According to r2SCAN meta-GGA, Y$_{2}$Ti$_{4}$Zn$_{3}$N$_{3}$ (space group C2/c, monoclinic) has a density of states at the Fermi level of 0.39 per eV per atom.
According to r2SCAN meta-GGA, Ca$_{2}$Mn$_{2}$C$_{2}$N (space group C2/m, monoclinic) has a density of states at the Fermi level of 0.14 per eV per atom.
According to r2SCAN meta-GGA, CaY$_{5}$N$_{6}$ (space group C2/m, monoclinic) has a density of states at the Fermi level of 0.52 per eV per atom.
According to r2SCAN meta-GGA, SrPd$_{6}$Bi$_{4}$ (space group P$\bar{6}$m2, hexagonal) has a density of states at the Fermi level of 0.44 per eV per atom.
At the r2SCAN meta-GGA level, CaLaMgAl (space group F$\bar{4}$3m, cubic) shows a density of states at the Fermi level of 0.41 per eV per atom.
At the r2SCAN meta-GGA level, CoNi (space group C2, monoclinic) shows a density of states at the Fermi level of 0.92 per eV per atom.
At the r2SCAN meta-GGA level, SrMgAgAl2 (space group Imm2) shows a density of states at the Fermi level of 0.45 per eV per atom.
At the r2SCAN meta-GGA level, Pd5AlSe (space group P4/mmm) shows a density of states at the Fermi level of 0.52 per eV per atom.
At the r2SCAN meta-GGA level, Mg$_{2}$Cu$_{2}$Zn (space group Immm, orthorhombic) shows a density of states at the Fermi level of 0.34 per eV per atom.
At the r2SCAN meta-GGA level, SrAu$_{4}$Ga$_{8}$Si (space group P4mm, tetragonal) shows a density of states at the Fermi level of 0.31 per eV per atom.
According to r2SCAN meta-GGA, Sc2Ru5ZnB2 (space group P4/mbm) has a density of states at the Fermi level of 0.84 per eV per atom.
According to r2SCAN meta-GGA, ScRhSb$_{2}$ (space group P$\bar{3}$m1, trigonal) has a density of states at the Fermi level of 0.40 per eV per atom.
At the r2SCAN meta-GGA level, Y$_{2}$MgAl$_{2}$ (space group P4/mbm, tetragonal) shows a density of states at the Fermi level of 0.63 per eV per atom.
According to r2SCAN meta-GGA, La$_{2}$Cu$_{5}$Al$_{12}$ (space group R$\bar{3}$m, rhombohedral) has a density of states at the Fermi level of 0.39 per eV per atom.
According to r2SCAN meta-GGA, La2RhPt3Sb4 (space group P-4m2) has a density of states at the Fermi level of 0.40 per eV per atom.
According to r2SCAN meta-GGA, TaNb2Zn (space group P4/mmm) has a density of states at the Fermi level of 0.83 per eV per atom.
At the r2SCAN meta-GGA level, SrCu$_{2}$As$_{2}$ (space group P4/nmm, tetragonal) shows a density of states at the Fermi level of 0.33 per eV per atom.
According to r2SCAN meta-GGA, Zr$_{2}$ZnN (space group P6$_{3}$/mmc, hexagonal) has a density of states at the Fermi level of 0.38 per eV per atom.
At the r2SCAN meta-GGA level, Ca$_{5}$Au$_{2}$Sn (space group I4/mcm, tetragonal) shows a density of states at the Fermi level of 0.50 per eV per atom.
According to r2SCAN meta-GGA, TaZn$_{3}$Ga$_{3}$ (space group R$\bar{3}$m, rhombohedral) has a density of states at the Fermi level of 0.19 per eV per atom.
According to r2SCAN meta-GGA, MgNiRuSn (space group F$\bar{4}$3m, cubic) has a density of states at the Fermi level of 0.47 per eV per atom.
At the r2SCAN meta-GGA level, Ca$_{2}$AuZn$_{4}$Ge$_{3}$ (space group P$\bar{4}$m2, tetragonal) shows a density of states at the Fermi level of 0.23 per eV per atom.
According to r2SCAN meta-GGA, Cu3Mn3Te8 (space group R-3m) has a density of states at the Fermi level of 0.57 per eV per atom.
According to r2SCAN meta-GGA, EuPd$_{2}$In$_{7}$ (space group I4/mmm, tetragonal) has a density of states at the Fermi level of 0.35 per eV per atom.